gaseous ZrCl3(OMe), name: trichloro(methoxo)zirconium by G0W0@ωB97X-D3(BJ)//ωB97X-D3(BJ) (remark: not checked against measurements) => BE of occupied level 1 (levels counted from the highest, degeneracies grouped) 11.6 eV, BE of occupied level 2 (levels counted from the highest, degeneracies grouped) 11.6 eV, BE of occupied level 3 (levels counted from the highest, degeneracies grouped) 12.2 eV, BE of occupied level 4 (levels counted from the highest, degeneracies grouped) 12.3 eV, BE of occupied level 5 (levels counted from the highest, degeneracies grouped) 12.7 eV, BE of occupied level 6 (levels counted from the highest, degeneracies grouped) 13.1 eV
gaseous TiCp(OH)2, name: (cyclopentadienyl)dihydroxotitanium by G0W0@ωB97X-D3(BJ)//ωB97X-D3(BJ) (remark: not checked against measurements) => BE of occupied level 1 (levels counted from the highest, degeneracies grouped) 7.1 eV, BE of occupied level 2 (levels counted from the highest, degeneracies grouped) 9.2 eV, BE of occupied level 3 (levels counted from the highest, degeneracies grouped) 9.4 eV, BE of occupied level 4 (levels counted from the highest, degeneracies grouped) 11.0 eV, BE of occupied level 5 (levels counted from the highest, degeneracies grouped) 11.3 eV, BE of occupied level 6 (levels counted from the highest, degeneracies grouped) 11.8 eV
gaseous SnH3(iPr), name: trihydrido(isopropyl)tin by G0W0@ωB97X-D3(BJ)//ωB97X-D3(BJ) => BE of occupied level 1 (levels counted from the highest, degeneracies grouped) 9.8 eV
gaseous TiCl2(NH2), name: amidodichlorotitanium by G0W0@ωB97X-D3(BJ)//ωB97X-D3(BJ) (remark: not checked against measurements) => BE of occupied level 1 (levels counted from the highest, degeneracies grouped) 8.7 eV, BE of occupied level 2 (levels counted from the highest, degeneracies grouped) 10.8 eV, BE of occupied level 3 (levels counted from the highest, degeneracies grouped) 11.9 eV, BE of occupied level 4 (levels counted from the highest, degeneracies grouped) 12.1 eV, BE of occupied level 5 (levels counted from the highest, degeneracies grouped) 12.6 eV, BE of occupied level 6 (levels counted from the highest, degeneracies grouped) 13.1 eV
gaseous GeCl(OH)3, name: chlorotrihydroxygermane by G0W0@ωB97X-D3(BJ)//ωB97X-D3(BJ) => BE of occupied level 1 (levels counted from the highest, degeneracies grouped) 12.2 eV, BE of occupied level 2 (levels counted from the highest, degeneracies grouped) 12.5 eV, BE of occupied level 3 (levels counted from the highest, degeneracies grouped) 12.9 eV, BE of occupied level 4 (levels counted from the highest, degeneracies grouped) 13.5 eV, BE of occupied level 5 (levels counted from the highest, degeneracies grouped) 14.1 eV, BE of occupied level 6 (levels counted from the highest, degeneracies grouped) 16.0 eV
gaseous ZrH2F2, name: difluorodihydridozirconium by G0W0@ωB97X-D3(BJ)//ωB97X-D3(BJ) (remark: not checked against measurements) => BE of occupied level 1 (levels counted from the highest, degeneracies grouped) 11.3 eV, BE of occupied level 2 (levels counted from the highest, degeneracies grouped) 11.7 eV, BE of occupied level 3 (levels counted from the highest, degeneracies grouped) 15.2 eV, BE of occupied level 4 (levels counted from the highest, degeneracies grouped) 15.6 eV, BE of occupied level 5 (levels counted from the highest, degeneracies grouped) 16.2 eV, BE of occupied level 6 (levels counted from the highest, degeneracies grouped) 35.5 eV